Simulation summary

| formula | symmetry | functional | calculated bandgap [eV] |
|---|---|---|---|
| K3MgZn2Sb3O12 | C2, no. 5 | PBEsol0 | 4.63 |